Calculated properties

Ti2V3Rh intermetallic in R-3m, no. 166 by r2SCAN meta-GGA → elastic constant C33 306.5 GPa, elastic constant C44 84.74 GPa, Poisson's ratio (Hill average) 0.325, longitudinal speed of sound in a polycrystal 6.560 km/s, transverse speed of sound in a polycrystal 3.343 km/s, elastic Debye temperature 454.5 K
francium palladium hydride Fr2PdH4 in I4/mmm, no. 139 by GGA-PBEsol → elastic constant C33 25.58 GPa, elastic constant C44 5.49 GPa, Poisson's ratio (Hill average) 0.332, longitudinal speed of sound in a polycrystal 1.883 km/s, transverse speed of sound in a polycrystal 0.945 km/s, elastic Debye temperature 108.3 K
WCo2Ni intermetallic in P4/mmm, no. 123 by GGA-PBEsol → elastic constant C33 435.2 GPa, elastic constant C44 186.4 GPa, Poisson's ratio (Hill average) 0.286, longitudinal speed of sound in a polycrystal 6.110 km/s, transverse speed of sound in a polycrystal 3.346 km/s, elastic Debye temperature 495.2 K
Ca2AsH in P4/nmm by HSE06 hybrid DFT → elastic constant C33 142.3 GPa, elastic constant C44 30.93 GPa, Poisson's ratio (Hill average) 0.201, longitudinal speed of sound in a polycrystal 5.574 km/s, transverse speed of sound in a polycrystal 3.408 km/s, elastic Debye temperature 412.4 K
Cs2TcFCl5 in I4mm by GGA-PBEsol → elastic constant C33 19.88 GPa, elastic constant C44 7.64 GPa, Poisson's ratio (Hill average) 0.284, longitudinal speed of sound in a polycrystal 2.285 km/s, transverse speed of sound in a polycrystal 1.256 km/s, elastic Debye temperature 137.2 K
C2 Ge2 Ta3 Ti1 in P3m1, no. 156 by r2SCAN meta-GGA → elastic constant C33 316.0 GPa, elastic constant C44 168.4 GPa, Poisson's ratio (Hill average) 0.300, longitudinal speed of sound in a polycrystal 5.408 km/s, transverse speed of sound in a polycrystal 2.888 km/s, elastic Debye temperature 399.2 K
MgCo4Ga3 intermetallic in P4/mmm, no. 123 by rVV10 → elastic constant C33 232.7 GPa, elastic constant C44 105.9 GPa, Poisson's ratio (Hill average) 0.261, longitudinal speed of sound in a polycrystal 5.832 km/s, transverse speed of sound in a polycrystal 3.317 km/s, elastic Debye temperature 474.3 K
O8 Pb1 Se2 Tl2 in R-3m, no. 166 by GGA-PBEsol → elastic constant C33 50.83 GPa, elastic constant C44 11.08 GPa, Poisson's ratio (Hill average) 0.383, longitudinal speed of sound in a polycrystal 2.604 km/s, transverse speed of sound in a polycrystal 1.136 km/s, elastic Debye temperature 150.8 K